First-principles data

Task: estimate the DFT (LDA) result for tetragonal PdNiGa2 (space group P4/mmm, no. 123).
Answer: DOS near E_F (about ±0.2 eV) 0.446 states/eV per atom and average v_F 6.427 10⁵ m/s

Task: estimate the DFT-PBEsol result for tetragonal TaTi2Al4 (space group I4/mmm, no. 139).
Answer: DOS near E_F (about ±0.2 eV) 0.549 states/eV per atom, VRH shear modulus G 78.57 GPa, aggregate Young's modulus Y (VRH) 196.2 GPa, c11 217.8 GPa, c12 123.7 GPa and c13 73.85 GPa

Task: estimate the DFT (r2SCAN) result for orthorhombic TaRh2 (space group Cmmm, no. 65) (+1.6% biaxial (001) strain at constant perpendicular cell length).
Answer: DOS near E_F (about ±0.2 eV) 0.444 states/eV per atom, energy difference ΔE with respect to the unstrained lattice 13.48 meV atom⁻¹ and ⟨σ_∥⟩ (tension positive) 8.778 GPa

Q: What does DFT-PBEsol give for trigonal BaLaAu2Sn2 (space group P-3m1, no. 164) (+1.5% [0001] uniaxial strain, lateral dimensions fixed)?
A: The DOS near E_F (about ±0.2 eV) is 0.467 states/eV per atom, the energy difference ΔE with respect to the unstrained lattice is 0.962 meV atom⁻¹ and the applied uniaxial stress (σ > 0 for tension) is 0.829 GPa.

Q: What does MS2 give for trigonal Ru2Ni (space group P-3m1, no. 164) (+2.4% biaxial (0001) strain at constant perpendicular cell length)?
A: The DOS near E_F (about ±0.2 eV) is 1.435 states/eV per atom, the average v_F is 3.531 10⁵ m/s, the energy difference ΔE with respect to the unstrained lattice is 30.82 meV atom⁻¹ and the ⟨σ_∥⟩ (tension positive) is 15.42 GPa.

Q: What does SG4 give for Sc2Au3Zn (space group P-3m1)?
A: The DOS near E_F (about ±0.2 eV) is 0.561 states/eV per atom.

Q: What does GFN1-xTB (tight binding) give for rhombohedral Si5CGe4 (space group R3m, no. 160) (-3% [0001] uniaxial strain, lateral dimensions fixed)?
A: The DOS near E_F (about ±0.2 eV) is 0.055 states/eV per atom, the energy difference ΔE with respect to the unstrained lattice is 11.12 meV atom⁻¹ and the applied uniaxial stress (σ > 0 for tension) is -5.914 GPa.

Q: What does r2SCAN+D3(BJ) give for cubic Al3Ge (space group Pm-3m, no. 221)?
A: The DOS near E_F (about ±0.2 eV) is 0.417 states/eV per atom, the polarization-averaged intraband plasma energy is 12.49 eV and the ρ × λ (directional average) is 5.118 10⁻¹⁶ Ω m².

Task: estimate the r2SCAN+rVV10 result for tetragonal Y2LuFeO (space group P4/mmm, no. 123) (pressure: 15 GPa).
Answer: DOS near E_F (about ±0.2 eV) 0.893 states/eV per atom, spin polarisation near the Fermi level -7.90 % and largest local spin magnetic moment μ_spin 2.843 Bohr magnetons

Task: estimate the hybrid DFT (HSE06) result for MgCuO2 (space group Cmme) (+3% uniaxial strain along [010], other dimensions held).
Answer: DOS near E_F (about ±0.2 eV) 0.168 states/eV per atom, energy difference ΔE with respect to the unstrained lattice 8.100 meV atom⁻¹ and applied uniaxial stress (σ > 0 for tension) 8.508 GPa

Task: estimate the DFT (r2SCAN) result for tetragonal Cu3Ga (space group I4/mmm, no. 139).
Answer: DOS near E_F (about ±0.2 eV) 0.282 states/eV per atom and average v_F 11.58 10⁵ m/s

Q: What does WC give for cubic VPt (space group Pm-3m, no. 221)?
A: The DOS near E_F (about ±0.2 eV) is 1.741 states/eV per atom and the largest local spin magnetic moment μ_spin is 1.597 Bohr magnetons.

Q: What does r2SCAN+rVV10 give for Hf2AlC (space group R-3m) (on the lattice of Hf2GaC)?
A: The DOS near E_F (about ±0.2 eV) is 0.256 states/eV per atom and the average v_F is 6.600 10⁵ m/s.

Task: estimate the HISS result for orthorhombic Y4NS3 (space group Cmmm, no. 65).
Answer: DOS near E_F (about ±0.2 eV) 0.308 states/eV per atom

Q: What does DFT-PBEsol give for tetragonal MgZr2Zn (space group P4/mmm, no. 123)?
A: The DOS near E_F (about ±0.2 eV) is 0.904 states/eV per atom, the VRH shear modulus G is 31.86 GPa, the aggregate Young's modulus Y (VRH) is 85.24 GPa, the c11 is 134.6 GPa, the c12 is 49.48 GPa and the c13 is 77.39 GPa.

Task: estimate the MS-PBEl result for tetragonal Fe4Sn3 (space group I4/mmm, no. 139).
Answer: DOS near E_F (about ±0.2 eV) 0.565 states/eV per atom, spin polarisation near the Fermi level -36.04 % and largest local spin magnetic moment μ_spin 2.626 Bohr magnetons

Q: What does hybrid DFT (HSE06) give for C15 TaV2 ((111) biaxial strain, ε = +0.8%)?
A: The DOS near E_F (about ±0.2 eV) is 1.129 states/eV per atom, the energy difference ΔE with respect to the unstrained lattice is -0.644 meV atom⁻¹ and the ⟨σ_∥⟩ (tension positive) is 0.263 GPa.

Q: What does OFR2 give for CaAgAs (space group I4/mmm)?
A: The DOS near E_F (about ±0.2 eV) is 0.427 states/eV per atom.

Task: estimate the DFT (r2SCAN) result for WN (space group Pm-3m).
Answer: DOS near E_F (about ±0.2 eV) 0.252 states/eV per atom, VRH shear modulus G 241.6 GPa, aggregate Young's modulus Y (VRH) 596.4 GPa, c11 839.5 GPa, c12 141.3 GPa and c44 188.1 GPa
Experiment gives WN (phase not stated) a Young's modulus of 390 GPa (single crystal).

Task: estimate the DFT (LDA) result for TiGe2 (space group I4/mmm).
Answer: DOS near E_F (about ±0.2 eV) 0.904 states/eV per atom and average v_F 4.255 10⁵ m/s

Q: What does WC give for tetragonal CaLa2GeO (space group P4/mmm, no. 123) (in the CaLa2SnO lattice)?
A: The DOS near E_F (about ±0.2 eV) is 0.865 states/eV per atom.

Task: estimate the vdW-DF-cx result for tetragonal CaCu2InS4 (space group I-42m, no. 121).
Answer: DOS near E_F (about ±0.2 eV) 0.249 states/eV per atom

Q: What does DFT-PBEsol give for hexagonal TaSn (space group P6/mmm, no. 191)?
A: The DOS near E_F (about ±0.2 eV) is 0.591 states/eV per atom, the polarization-averaged intraband plasma energy is 3.396 eV, the Drude ħω_p (ab-plane component) is 3.852 eV, the ħω_p,c is 2.221 eV, the ρ × λ (directional average) is 18.80 10⁻¹⁶ Ω m² and the ρλ figure of merit for basal-plane transport is 14.55 10⁻¹⁶ Ω m².

Q: What does HSE12s give for tetragonal ScZrV2Sb2 (space group I4mm, no. 107)?
A: The DOS near E_F (about ±0.2 eV) is 0.424 states/eV per atom.